Al4As3Sb [P3m1] / GGA-PBEsol (remark: without LO-TO splitting) / highest optical phonon frequency at Γ 374 1/cm